First-principles data

Crystal & Space group & System & observed & Functional & Remark & Result \\
\hline
Tl2CdPbBr6 & R3 & - & - & r2SCAN & - & conduction-band effective mass 0.41 m_0 \\
LaReSi2 & Cmcm & - & - & SOGGA & - & ΔE$_{f}$ -0.6 eV per atom \\
InGa6As5Sb2 & Imm2 & +1% biaxial strain in the (001) plane & - & HSEsol & - & cell volume per atom 25 Å^3/atom \\
YTa$_{2}$Si$_{2}$C & No. 123 & - & - & PBEsol & - & resistivity–mean free path product in the basal plane 16.29 10⁻¹⁶ Ω m²; ρλ figure of merit for c-axis transport 32.60 10⁻¹⁶ Ω m²; isotropic Poisson ratio (VRH) 0.282; v$_{L}$ (polycrystal) 5.750 km s⁻¹; polycrystalline transverse sound velocity 3.169 km s⁻¹; Debye characteristic temperature from elastic data 413.1 K \\
ZrNbSiC & No. 186 & at the lattice parameters of ZrNbAlC & - & HSEsol+SOC & - & calculated E$_{gap}$ 0.0 eV \\
SnPt$_{2}$S$_{2}$Se$_{4}$ & No. 8 & - & - & r2SCAN+D3(BJ) & - & lowest zone-center optical phonon frequency (negative if imaginary) 69.06 cm⁻¹ \\
mercury platinum chloride (HgPtCl$_{6}$) & No. 12 & - & - & vdW-DF & without LO-TO splitting & highest-frequency Γ mode without LO–TO splitting 299 cm⁻¹ \\
Ru-Zn compound Ru$_{3}$Zn & No. 123 & - & - & MACE-MPA-0 (machine-learned potential) & - & c$_{44}$ 145.5 GPa; isotropic Poisson ratio (VRH) 0.301; v$_{L}$ (polycrystal) 5.846 km s⁻¹; polycrystalline transverse sound velocity 3.121 km s⁻¹; Debye characteristic temperature from elastic data 431.4 K \\
GeSiCSn & No. 9 & - & - & LDA & - & lowest zone-center optical phonon frequency (negative if imaginary) 101.5 cm⁻¹ \\
tin silver germanide (SnAgGe) & No. 216 & - & - & LDA & - & cell volume per atom 22 Å^3/atom \\
barium gold silicide (Ba$_{2}$Au$_{3}$Si) & No. 25 & - & - & PBEsol & - & electronic DOS in a window of about ±0.2 eV centered on the Fermi energy 0.590 states/eV per atom; arithmetic mean of the Voigt and Reuss shear moduli 19.76 GPa; VRH Young's modulus 53.02 GPa; direction-averaged ω$_{p}$ 3.285 eV; ρ × λ (directional average) 21.33 10⁻¹⁶ Ω m²; isotropic Poisson ratio (VRH) 0.342 \\
rhodium copper silicide (Rh$_{2}$CuSi) & No. 225 & - & - & r2SCAN+SOC & - & cell volume per atom 12 Å^3/atom \\
Hf-Ti-Li compound HfTiLi & No. 129 & - & - & PET-OMAD-S (machine-learned potential) & - & bulk elastic modulus 45 GPa \\
BeZn$_{3}$Se$_{2}$Te$_{2}$ & No. 25 & - & - & r2SCAN & - & theoretical density 5.328 g/cm³; average nearest-neighbor distance 2.470 Å; a 4.077 Å; lattice constant b 4.089 Å; cell parameter along the c axis 11.56 Å; mean distance d$_{avg}$ of the 4 nearest atoms from the Zn site 2.538 Å \\
ordered Mg$_{0.25}$Hg$_{0.75}$O & No. 215 & - & - & GAM & - & lowest zone-center optical phonon frequency (negative if imaginary) 45.56 cm⁻¹ \\
Zr-Ag compound ZrAg$_{5}$ & No. 123 & - & - & PBEsol & - & electronic DOS in a window of about ±0.4 eV centered on the Fermi energy 0.494 states/eV per atom \\
Nb-Mo compound Nb$_{3}$Mo$_{5}$ & No. 65 & - & - & r2SCAN & - & electronic DOS in a window of about ±0.2 eV centered on the Fermi energy 0.525 states/eV per atom \\
sodium platinum sulfide (NaPt$_{2}$S$_{3}$) & No. 166 & at the lattice parameters of NaPt$_{2}$Se$_{3}$ & - & r2SCAN0 & - & calculated smallest direct gap 2.692 eV \\
barium lead oxide (Ba$_{4}$PbO$_{5}$) & No. 79 & +1% equibiaxial strain in (001) & - & r2SCAN & - & cell volume per atom 21 Å^3/atom \\
Ba-Ru-Sn compound BaRu$_{2}$Sn$_{2}$ & No. 139 & - & - & PBEsol & - & c$_{33}$ 93.63 GPa; c$_{44}$ 30.43 GPa; isotropic Poisson ratio (VRH) 0.298; v$_{L}$ (polycrystal) 3.873 km s⁻¹; polycrystalline transverse sound velocity 2.076 km s⁻¹; Debye characteristic temperature from elastic data 241.2 K \\
Cs$_{2}$SnCl$_{4}$Br$_{2}$ & No. 139 & - & - & PET-MAD-S 1.6 (machine-learned potential) & without LO-TO splitting & highest-frequency Γ mode without LO–TO splitting 283 cm⁻¹ \\
SnGe$_{4}$Pb & No. 156 & - & - & PBEsol & - & bulk elastic modulus 51 GPa \\
yttrium scandium indium nitride (YScIn$_{2}$N$_{4}$) & No. 99 & +2% biaxial strain in (001), no Poisson relaxation & - & HSE06 & - & average nearest-neighbor distance 2.255 Å; shortest Y nearest-neighbour distance 2.342 Å; longest Y–X distance (X = first-shell neighbor) 2.401 Å \\
B20 manganese monosilicide & - & - & saturation moment per atom = 0.2 μB (B20, spontaneous moment per Mn; helimagnetic in zero field) & PBEsol & - & net magnetic moment μ 0.5 μB per atom \\